Computed values

Calculations on a complex of Be at the B position and a N-site vacancy in hexagonal BN (at the measured lattice, charge -1, spin 1/2, about C2v symmetry, nucleus: Be with 2 N at 1.58 Å, part of the defect, 2.23 Å from the atom with the most spin) with r²SCAN on HSE06 geometries yield a ⁹Be isotropic hyperfine interaction constant a of 3.10 MHz, an axial component b of the beryllium-9 hyperfine tensor (A∥ = A_iso + 2b) of -0.67 MHz and a N↑ − N↓ in the atom's Voronoi cell of 0.078 electrons.

With HSE06, we obtain for Be at the C position in 4H-SiC (P63mc, No. 186) (4H polytype, charge -1, spin 1/2, on the quasi-cubic site of C, about Cs symmetry, nucleus: Be with 4 Si at 1.97 to 2.02 Å, part of the defect and with the most spin) a ⁹Be isotropic hyperfine interaction constant a of -5.95 MHz, an axial component b of the beryllium-9 hyperfine tensor (A∥ = A_iso + 2b) of -5.57 MHz, a ⁹Be nuclear quadrupolar coupling constant CQ of 1.35 MHz, an asymmetry parameter η of 0.15, a N↑ − N↓ in the atom's Voronoi cell of 0.315 electrons and a spin-up minus spin-down s occupation in the atom's PAW sphere of 0.007 electrons.